Simulation summary

Crystal & Space group & Case & Theory & Result \\
\hline
Cd$_3$Br$_4$Cl$_2$ & No. 2 & atomically thin sheet, 2 layers & rev-vdW-DF2 & IP 7.48 eV \\
Cu$_2$InGaO$_4$(11-20) slab & No. 164 & 8.0 Å film & PBE & IP 4.66 eV \\
Ti$_4$Si$_3$Ge & No. 69 & Al$_{\mathrm{Si}}$ defect (next to 4 Si and 8 Ti), 16.7% Al & PBEsol & N(E) within ~0.4 eV of E$_F$ 0.612 states/eV per atom \\
W & Im-3m & - & LDA (VWN) & N(E) within ~0.2 eV of E$_F$ 0.473 states/eV per atom; Fermi-surface average of v$_F$ 8.061 10⁵ m/s \\